Calculated properties

[ωB97M-V/SMD//B3LYP-D4] the aqueous reaction H2O + SiH(GeH3)2(SiH3) → SiH(OH)(GeH3)(SiH3) + GeH4, undissociated molecules at 1 mol/L in pure water, no explicit solvent (remark: checked against only a few measurements): ΔG of reaction (25 °C) = -47.2 kJ/mol, electronic energy of reaction = -28.7 kJ/mol
[optB88-vdW//rev-vdW-DF2] surface reaction CH2OH_ads → HCHO_ads + H_ads on CoSi2(110), Co/Si termination (remark: not checked against measurements): ΔE_rxn (species adsorbed separately) = -0.72 eV
[r2SCAN+rVV10//rev-vdW-DF2] surface reaction CH3CO* + O* ⟶ CH2CO* + OH* on the Ir(111) slab (remark: not checked against measurements): ΔE_rxn (species adsorbed separately) = 0.41 eV
[PBEsol] single Rh adatom on bare wurtzite ZnO(10-10) (remark: the same calculation in r2SCAN+rVV10 missed its lab check on metal adatoms): adatom adsorption energy, E_ads = E(slab+atom) − E(slab) − E(atom) = -2.754 eV
[ωB97M-V//PBE0-D3(BJ)] gas-phase reaction ZrCp(NMe2)3 → ZrCpH(NMe2)2 + MeN=CH2 (remark: not checked against measurements): enthalpy change of the reaction at 298 K = 176.2 kJ/mol, ΔrG (298 K, 1 bar) = 126 kJ/mol, ΔrG (500 K, 1 bar) = 89 kJ/mol, ΔrG (700 K, 1 bar) = 53 kJ/mol
[PBEsol on r2SCAN+rVV10 geometries] anatase modification of TiO2, (001) film clamped to the lattice of CaRuO3, space group I41/amd, the ideal anatase cell's axes a ≤ b (remark: this method missed its lab check): electronic contribution to the permittivity along a = 6.89, ε^∞_bb = 6.89, electronic (ion-clamped) permittivity along c = 6.37
[r²SCAN] C54 TiSi2(001) with one adsorbed H atom per cell, 157 Å² surface cell, with a the shortest axis and c the longest (remark: the bare face reconstructs in this cell): average Si-H bonding distance, added atoms to substrate atoms = 1.64 angstrom, average Ti-H bonding distance, added atoms to substrate atoms = 2.01 angstrom
[optB88-vdW//rev-vdW-DF2] decomposition of surface-bound AlCl2 to surface-bound AlCl and chlorine adatom on Mo(110) (remark: this method puts whole depositions too far uphill): ΔE_rxn (species adsorbed separately) = -0.64 eV
[PBE0-D3(BJ)//ωB97X-D3(BJ)] the gas-phase dissociative ionization e⁻ + CuBr → Cu⁺ + Br + 2 e⁻ (remark: not checked against measurements; includes a large, rough spin-orbit shift): thermochemical threshold Eth(0 K) = 11.19 eV
[LAK on r2SCAN geometries] amorphous In-Ga-Zn oxide (In:Ga:Zn = 2:1:1), O atom (bonded to 2 In and 1 Ga at 1.90 to 2.14 Å), defect-free, quenched sample 3 (remark: such values missed their lab check; a learned potential made the glass): ¹⁷O QCC (C_Q) = 3.98 MHz
[TASK] an O vacancy near the interface of SiO2 on Si3N4, 0.2 Å into the amorphous SiO2 from interface 2, at a site bonded to 2 Si (remark: one site in one model; a metastable level in HSE06; the defect moves or rebonds away from this site; the same calculation in HSE06 missed its lab check): Fermi level above the amorphous Si3N4 VBM at which charge states +2 and +1 have equal formation energy = 0.13 eV
[B2GP-PLYP-D3(BJ)//ωB97X-D3(BJ)] electron-induced dipolar dissociation of gaseous NbFCl into F⁻ and NbCl⁺ (remark: not checked against measurements): thermochemical threshold Eth(0 K) = 10.28 eV
[HSE06] tetragonal (P42/nmc) ZrO2 with Ge on 3.12% of the cation sites, stress-free, one quasi-random Zr31GeO64 cell (remark: not checked against measurements): mean electronic dielectric constant = 4.72
[PBEsol on rescaled r2SCAN geometries] scandium trialuminide (Pm-3m), freestanding (111) thin film (t = 1.89 nm), 8-atomic-layer slab, ordered H adsorption on the top side at a coverage of 3.5 × 10¹⁴ atoms/cm², conduction along [10-1] at 300 K (remark: not checked against measurements): ballistic conductance per unit width at E − EF = -0.2 eV = 9.84 G₀/nm, ballistic conductance per unit width at E − EF = -0.1 eV = 8.83 G₀/nm, ballistic conductance per unit width at E − EF = +0.1 eV = 9.11 G₀/nm, ballistic conductance per unit width at E − EF = +0.2 eV = 9.05 G₀/nm
[LAK on r2SCAN geometries] amorphous oxide with a metal composition of In:Ga:Zn = 1:3:6, interstitial H (charge 0; as H on metal; nearest metals Zn at 1.8 Å, Zn at 1.8 Å, Ga at 2.9 Å, Ga at 2.9 Å and Zn at 3.2 Å) (remark: not checked against measurements; a learned potential made the glass; the structure isn't a minimum in HSE06; this form is never the stable one in HSE06): standard deviation of the complete electron paramagnetic resonance line shape from hyperfine coupling to indium, gallium and hydrogen nuclei = 14.6 mT, standard deviation σ of the entire In, Ga and H hyperfine pattern in ESR after removing the nucleus with the largest contribution = 2.2 mT, spin participation ratio (as a fraction of a cell of about 150 atoms) = 0.040
[BEEF-vdW on rescaled rev-vdW-DF2 geometries] tetragonal MoSi2(110) surface (Mo/Si-terminated) containing one Al-on-Mo point defect 4.6 Å deep (remark: the same calculation in rev-vdW-DF2 missed its lab check on pure metals): reaction energy ΔE for host + Al(s) → Al-substituted host + Mo(s) = 3.26 eV
[HSE06 on r2SCAN+rVV10 geometries] unsupported (112) nanosheet comprising 4 cationic layers of t-Hf0.5Zr0.5O2 (P42/nmc), indices in the a, b, c = 3.6, 3.6, 5.2 Å setting, Hf/Zr alternating plane by plane, adsorbate-free (remark: not checked against measurements; the film left that phase as it relaxed, and what it became depends on the search): slab energy in excess of the bulk crystal divided by the total area of both surfaces = 1.320 J/m^2, relative energy with the bulk monoclinic (P21/c) phase set to zero = 880.4 meV per cation, magnitude of the vacuum-level step across the film = 0.00 eV
[RPBE//r2SCAN+rVV10] bare amorphous HfO2 surface, etch step *OH + *OH → *O + H2O(g) (H2O forming from OH and a neighbouring OH; once the site has reacted with 2 HCl), cell area 1.19 nm² (remark: not checked against measurements; one patch of a glass that a learned potential made; other bonds change too; the initial surface may have a lower form): reaction energy with products at infinite separation, best site found = 0.56 eV
[rev-vdW-DF2] the reaction CH2N* → HCN* + H* on Ru(10-15) (remark: not checked against measurements): ΔE_rxn (species adsorbed separately) = -0.49 eV
[optB88-vdW//rev-vdW-DF2] the reaction ZnCl2* → ZnCl* + Cl* on Rh(111) precovered with 11.9 Zn per nm², 1.01 nm² cell (remark: this method puts whole depositions too far uphill; the surface itself rearranges; an adsorbed state may be short-lived; the layer rearranges into a higher form than its reference, and a lower one may exist): ΔE_rxn (species adsorbed separately) = -0.16 eV
[PBEsol] wurtzite Zn0.67Mg0.33O with Sc on 4.17% of the cation sites and compensating vacancies on 2.08% of the cation sites, stress-free, one quasi-random Zn29Mg16Sc2O48 cell, single domain (remark: not checked against measurements): piezoelectric constant e31 = -0.52 C/m², piezoelectric constant e15 = -0.40 C/m², e31,f piezoelectric coefficient of a substrate-clamped film = -1.74 C/m²
[harmonic transition-state theory on RPBE//rev-vdW-DF2] the reaction CH2CH* → CH2* + CH* on Al-terminated θ-CuAl2(001): log10 kf(200 °C) in s⁻¹ = -3.0, log10 kf(300 °C) in s⁻¹ = -0.1, log10 kf(400 °C) in s⁻¹ = 1.9, log10 of the backward rate constant in site⁻¹ s⁻¹ at 300 °C and unit coverages = -4.1
[ωB97M-V/SMD//B3LYP-D4] Si–H bond scission by HF2⁻(aq) in the Si(OSiH3)3–H cluster representing the native oxide of Si, 3 added explicit waters, c(etchant) = 1 mol/L, along the associative path (remark: this method missed its lab check): ΔE_elec of the reactant complex vs. separated reactants = -23.0 kJ/mol, electronic energy of the first transition state relative to the separated reactants (Si-F forms and Si-O forms) = 5.1 kJ/mol, first-intermediate (adduct) electronic energy relative to the free reactants = -18.8 kJ/mol, electronic energy of the silicon–oxygen bond cleavage transition state (TS2) referenced to the infinitely separated reactants = -11.2 kJ/mol, electronic energy of the second intermediate (adduct) relative to the isolated reactants = -41.2 kJ/mol, electronic energy of the third transition state relative to the separated reactants (Si-H breaks and H transfer) = 13.2 kJ/mol
[ωB97M-V//ωB97X-D3(BJ)] gas-phase dissociation SnCl2(NMe2)⁺ → SnCl(NMe2) + Cl⁺ (remark: not checked against measurements): energy of dissociation at 0 K = 7.22 eV